* SnGeSeTe [Pmc2_1, #26], freestanding sheet, 3 layers: rev-vdW-DF2 (remark: doubtful) VBM depth below vacuum 4.42 eV
* MnFePdNi(110) surface [P4mm, #99], 3.8 Å film: SevenNet-0 (machine-learned potential) surface energy 1.17 J m⁻²
* VPtNi [Imm2, #44]: DFT-PBEsol formation enthalpy -0.46 eV atom⁻¹
* ordered Ge0.5Si0.5O2(001) surface [C2, #5], 6.3 Å film: HSE06@PBE calculated smallest valence-to-conduction band gap at the same k-point 4.970 eV
* coloradoite (HgTe), (110) facet, 6.9 Å film: DFT-r2SCAN VBM depth below vacuum 5.08 eV; vs experiment: HgTe (F-43m): ionisation energy 5.5 eV (photoelectric threshold)
* Hf2Au, (001) surface slab, about 12 Å thick, with Zr for the outermost Hf: DFT-PBEsol vacuum work function 4.07 eV
* HfNi2Si2 [I4/mmm], (100) surface, 7.4 Å film: PET-OMAD-S (machine-learned potential) surface energy 2.25 J m⁻²
* Si2CGe [R3m, #160]: DFT-PBE lattice parameter along the a axis 3.557 angstrom, lattice constant c 17.74 angstrom, volumetric mass density 3.609 g/cm³, nearest-neighbor distance averaged over all atoms 2.057 angstrom, mean separation ⟨d⟩ between germanium and its 3 closest neighbors 2.148 angstrom
* LaNiBN [P4/nmm], (100) surface, 5.6 Å film: DFT-r2SCAN (remark: doubtful: it includes the strain energy of another functional's geometry) surface energy 1.70 J m⁻²
* Nb3WSi8 [Immm, #71], neutral Nb vacancy (site 1 of 2), 36-atom cell: DFT-r2SCAN DOS within ~0.4 eV of EF 0.343 states/eV per atom
* Sn5SiGe6 [P3m1]: DFT-PBEsol calculated electronic gap between occupied and empty levels 0.000 eV
* Sn2PtSSe5 [Cm, #8], freestanding sheet, 1 layer: DFT (LDA) (remark: doubtful) VBM depth below vacuum 6.26 eV